DFT results

B4PN3 (Imm2) by GW (G0W0@HSE06) -> calculated energy gap 2.9 eV
NiSc2As (Amm2, no. 38) by DFT-HSE06 (remark: without LO-TO splitting) -> highest optical phonon frequency at Γ 260 1/cm
Mo2WTaS8 (P3m1, no. 156), (0001) plane strained biaxially by +1% by rVV10 -> calculated energy gap 0.0 eV
PbBa2S3 (P-3m1, no. 164) by DFT-PBEsol -> c33 73.39 GPa, c44 39.05 GPa, Poisson's ratio (Hill) 0.275, polycrystalline P-wave velocity 4.001 km/s, aggregate shear-wave velocity VS 2.229 km/s, Debye temperature from elastic constants 238.3 K
RuNiP (F-43m) by DFT (LDA) -> atomic volume 12 A^3/atom
HgTl2PbCl4 (C2/m) by DFT-r2SCAN -> calculated energy gap 2.2 eV
Au2In2BiSb (P-4m2), +2% biaxial strain in the (001) plane by DFT-HSE06 -> DOS near EF (about ±0.2 eV) 0.313 states/eV per atom, strain energy 6.296 meV/atom, average in-plane stress (tensile positive) 1.590 GPa
SnCSi (P3m1) by v2-sregTM -> calculated energy gap 0.0 eV
BiLu2Te (R-3m, no. 166) by DFT-PBEsol -> DOS near EF (about ±0.2 eV) 0.399 states/eV per atom, Fermi-surface average of vF 6.493 10⁵ m/s, Hill-averaged shear modulus GH 34.88 GPa, isotropic Young's modulus in the Voigt–Reuss–Hill (VRH) scheme 88.98 GPa, c11 110.9 GPa, c12 34.01 GPa
Hf3VC4 (Pm-3m) by DFT (LDA) -> aggregate shear-wave velocity VS 4.069 km/s, Debye temperature from elastic constants 598.8 K
YLu3Zr2P6 (Amm2), +0.75% biaxial strain in the (010) plane by PET-OMAD-S (machine-learned potential) (remark: without LO-TO splitting) -> highest optical phonon frequency at Γ 341 1/cm
Al2TeSe4 (I4/m, no. 87), uniaxial strain ∥ [110]: -2% by PBEsol+D3(BJ) -> strain energy 1.805 meV/atom, uniaxial stress (tension positive) -1.224 GPa
V2ZrS3Se3 (P3m1, no. 156) by M06-SX -> calculated energy gap 0.0 eV
BaCdOS (P63mc) by DFT-r2SCAN -> atomic volume 24 A^3/atom
Ag3Cl2At (Imm2, no. 44) by DFT-r2SCAN -> electron effective mass m* 0.22 m0
MgRb2C2O6 (R-3m, no. 166) by DFT-PBEsol -> ε(0) 7